Computed values

Q: What does collision-limit rate theory on ωB97M-V//ωB97X-D3(BJ) give for the insertion channel of the gas-phase SiF2 + HfI4 reaction leading to Hf(SiF2I)I3 (remark: this method missed its lab check on rates; no saddle was found, and the real rate may be far lower; may be far slower at low pressure; the bond is only partly broken in the product)?
A: The common logarithm of an upper bound on the high-pressure-limit reaction probability per collision at 100 °C is -0.6, the common logarithm of an upper bound on the high-pressure-limit reaction probability per collision at 200 °C is -1.3, the common logarithm of an upper bound on the high-pressure-limit reaction probability per collision at 300 °C is -1.8 and the common logarithm of an upper bound on the high-pressure-limit reaction probability per collision at 400 °C is -2.1.

Q: What does collision-limit rate theory on ωB97M-V//ωB97X-D3(BJ) give for the protonolysis reaction Ti(NH2)3I(g) + NH3(g) → Ti(NH2)4(g) + HI(g) (remark: this method missed its lab check on rates; no saddle was found, and the real rate may be far lower)?
A: The common logarithm of an upper bound on the high-pressure-limit reaction probability per collision at 100 °C is -12.3, the common logarithm of an upper bound on the high-pressure-limit reaction probability per collision at 200 °C is -9.7, the common logarithm of an upper bound on the high-pressure-limit reaction probability per collision at 300 °C is -7.9 and the common logarithm of an upper bound on the high-pressure-limit reaction probability per collision at 400 °C is -6.7.

Task: estimate the collision-limit rate theory on ωB97M-V//ωB97X-D3(BJ) result for the gas-phase protolysis Sc(acac)3 + CH3OH → Sc(CH3O)(acac)2 + Hacac (Hacac: acetylacetone (enol), acac: acetylacetonate) (remark: this method missed its lab check on rates; no saddle was found, and the real rate may be far lower).
Answer: common logarithm of an upper bound on the high-pressure-limit reaction probability per collision at 100 °C -9.1, common logarithm of an upper bound on the high-pressure-limit reaction probability per collision at 200 °C -6.9, common logarithm of an upper bound on the high-pressure-limit reaction probability per collision at 300 °C -5.5 and common logarithm of an upper bound on the high-pressure-limit reaction probability per collision at 400 °C -4.5

Q: What does collision-limit rate theory on ωB97M-V//ωB97X-D3(BJ) give for the gas-phase ligand exchange Ga(CH3)3 + Al(N(CH3)2)3 → Ga(N(CH3)2)(CH3)2 + Al(N(CH3)2)2(CH3) (remark: not checked against measurements; no saddle was found, and the real rate may be far lower; the pair may be trapped as a complex)?
A: The common logarithm of an upper bound on the high-pressure-limit reaction probability per collision at 100 °C is -1.2, the common logarithm of an upper bound on the high-pressure-limit reaction probability per collision at 200 °C is -0.8, the common logarithm of an upper bound on the high-pressure-limit reaction probability per collision at 300 °C is -0.6 and the common logarithm of an upper bound on the high-pressure-limit reaction probability per collision at 400 °C is -0.4.